bare α-quartz SiO2(0001), closed by siloxane bridges, etch step (*O)4Si + HF(g) → (*O)3SiF + *OH (HF breaking the Si-O back bond), periodic surface cell, 1.44 nm² in area by HSE06-D3(BJ)//r2SCAN+rVV10 (remark: not checked against measurements) => E_ads before reaction (negative = bound) -0.23 eV, reaction energy relative to the separated reactants 1.19 eV